OsSbAs (Pmn2₁) was studied in HSE06, where its calculated band gap equals 1.08 eV. Within r²SCAN+D4, GaGe2As3 (R3m) is found to have a calculated band gap of 0.00 eV. cubic spinel In₂ZnS₄ was studied in HSE06 with spin-orbit coupling, where its calculated band gap equals 2.62 eV. As measured, it has a band gap of 2.4 eV (spinel, 80 K, photoluminescence and resonant Raman). Within r²SCAN0, BeCsPO₄ (Pnma) is found to have a calculated band gap of 8.29 eV.